Computed values

r2SCAN+rVV10//rev-vdW-DF2 run on Ru(tmm)(CO)3 adsorbed on Ru(10-15) precovered with 2.4 tmm per nm², 1.69 nm² cell, tmm: trimethylenemethane (remark: the same calculation in rev-vdW-DF2 missed its lab check on clean surfaces; a ligand is bound by another atom than usual; it may split as it lands) finished: adsorption energy difference from the bare surface (positive if weaker) = 1.51 eV